First-principles data

* Sr2AuSi [P21/m]: r2SCAN meta-GGA elastic stiffness C44 22.6 GPa, elastic stiffness C55 18.1 GPa, elastic stiffness C66 20.7 GPa, elastic stiffness C15 6.9 GPa, elastic stiffness C25 1.4 GPa, elastic stiffness C35 -6.4 GPa
* tetragonal Ni4TaP2 [P42/mnm]: r2SCAN meta-GGA volume-normalised absorption cross-section of a small spherical particle in water over 400–700 nm 15 μm²/μm³, volume-normalised absorption cross-section of a small spherical particle in water over 700–1350 nm 6.1 μm²/μm³
* rhombohedral PbLiF3 [R3c]: r2SCAN meta-GGA electron effective mass in the ab plane 0.49 m₀, electron mass parallel to the c-axis 0.47 m₀
* tetragonal BiPt2La2 [P4/mbm]: r2SCAN+rVV10 (remark: metallic, and in good metals electrons carry most of the heat) K/μ 3.29, speed of longitudinal sound waves 3.33 km/s, S-wave velocity V_S 1.55 km/s, average elastic wave velocity v_m 1.74 km/s, Debye temperature 177 K, minimum lattice thermal conductivity 0.42 W/(m·K)